{"formula": "free-standing (001) slab of tetragonal (P42/nmc) Hf₀.₅Zr₀.₅O₂ with 6 cation layers", "case": "indexed on a 3.6 × 3.6 × 5.2 Å cell, Hf and Zr in alternate planes, with 1 × (3 O replaced by 2 N) on each face per 26 Å² cell", "xc": "HSE06 on r²SCAN+rVV10 geometries", "remark": "not checked against measurements; the film left that phase as it relaxed, and what it became depends on the search; the bare film is only metastable", "energy of the substituted film plus released H₂O minus that of the bare film plus consumed NH₃, per 3 O replaced by 2 N [eV]": 4.731}
{"formula": "unsupported 8-cation-layer (011) slab cleaved from ferroelectric o-ZrO₂ (Pca21)", "case": "polar axis c, with 1 H2O taken up on each face per 38 Å² cell", "xc": "one-shot HSE06 on r²SCAN+rVV10 orbitals and geometries", "remark": "the same calculation in r2SCAN+rVV10 missed its lab check; includes the effect of the field from its faces' net charge; the bare film is only metastable; it may have no barrier to the lower form; only metastable", "energy of adsorption on the initially bare film, per H₂O (negative when energetically favoured) [eV]": -1.725}
{"formula": "unsupported 2-cation-layer (001) slab cleaved from ferroelectric o-HfO₂ (Pca21)", "case": "polar axis c, with 2 H2O taken up on each face per 26 Å² cell", "xc": "HSE06 on r²SCAN+rVV10 geometries", "remark": "the same calculation in r2SCAN+rVV10 missed its lab check; includes the effect of the field from its faces' net charge; it may have no barrier to the lower form; rough, as the bare film leaves this phase; only metastable", "energy of adsorption on the initially bare film, per H₂O (negative when energetically favoured) [eV]": -0.981}